First-principles data

We ran transition-state theory on optB88-vdW//r²SCAN+rVV10 (no better than guessing on published processes) on the initial uptake of (tert-butylimido)tris(dimethylamido)tantalum after the inhibitor aniline (100 Pa; a layer with a one-molecule gap in each cell wherever it stays) on bare Ru(0001) as against amorphous SiO2 with 4.1 × 10¹⁴ OH/cm² (precursor partial pressure 10 Pa) (remark: r2SCAN+rVV10 missed its lab check on sticking probabilities; first steps on ideal surfaces, not a film's selectivity; one patch of a glass that a learned potential made; the limits are for a further step that takes 1 s or no time; the slab has a lower form; this approach missed its lab check on selectivity; uptake on Ru(0001) may be too high) and found that its lower limit of log10 of the uptake rate on Ru(0001) over that on SiO2 (250 °C) is -7.0, its lower limit of log10 of the uptake rate on Ru(0001) over that on SiO2 (350 °C) is -9.5, its upper limit of log10 of the uptake rate on Ru(0001) over that on SiO2 (250 °C) is 0.0 and its upper limit of log10 of the uptake rate on Ru(0001) over that on SiO2 (350 °C) is -0.4.